* CuTi₄Se₈ [F-43m]: r²SCAN Fermi-level density of states 0.51 per eV per atom